DFT results

amorphous 36.1Al2O3-47.6SiO2-16.3CaO (mol%) / r2SCAN meta-GGA (remark: a learned potential made the glass) / static dielectric constant ε_0 7.30
amorphous 39.7Al2O3-47.3ZrO2-13Ta2O5 (mol%) / r2SCAN meta-GGA (remark: a learned potential made the glass) / static dielectric constant ε_0 15.2
amorphous Si73H27 (density 1.936 g/cm³) / r2SCAN meta-GGA (remark: a learned potential made the glass) / static dielectric constant ε_0 12.7
amorphous 84SnO2-6.1In2O3-4.4Ga2O3-5.5ZnO (mol%) / r2SCAN meta-GGA (remark: a learned potential made the glass) / static dielectric constant ε_0 14.6
amorphous 33.1Lu2O3-62.1ZrO2-4.8Ta2O5 (mol%) / r2SCAN meta-GGA (remark: a learned potential made the glass) / static dielectric constant ε_0 18.0
amorphous Nb72Ba28 oxide / r2SCAN meta-GGA (remark: a learned potential made the glass) / static dielectric constant ε_0 18.1
amorphous 84HfO2-16ZrO2 (mol%) / r2SCAN meta-GGA (remark: a learned potential made the glass) / static dielectric constant ε_0 19.1
amorphous Si47Al29Li17Ba7 oxide / r2SCAN meta-GGA (remark: a learned potential made the glass) / static dielectric constant ε_0 6.89
amorphous 41HfO2-35ZrO2-24TiO2 (mol%) / r2SCAN meta-GGA (remark: a learned potential made the glass) / static dielectric constant ε_0 22.8
amorphous Si0.64Y0.31Ca0.05O0.584N0.807 / r2SCAN meta-GGA (remark: a learned potential made the glass) / static dielectric constant ε_0 12.7
amorphous Ta66Hf28Zr6 oxide / r2SCAN meta-GGA (remark: a learned potential made the glass) / static dielectric constant ε_0 18.6
amorphous 94.2ZrO2-5.8Y2O3 (mol%) / r2SCAN meta-GGA (remark: a learned potential made the glass) / static dielectric constant ε_0 24.3
amorphous 18La2O3-34.7HfO2-32ZrO2-15.3Y2O3 (mol%) / r2SCAN meta-GGA (remark: a learned potential made the glass) / static dielectric constant ε_0 23.6
amorphous Sb31Ge18S41Se10 / r2SCAN meta-GGA (remark: a learned potential made the glass) / static dielectric constant ε_0 16.6
amorphous Hf0.56La0.27Si0.17O1.052N0.542 / r2SCAN meta-GGA (remark: a learned potential made the glass) / static dielectric constant ε_0 21.2
amorphous 54HfO2-46SiO2 (mol%) / r2SCAN meta-GGA (remark: a learned potential made the glass) / static dielectric constant ε_0 9.80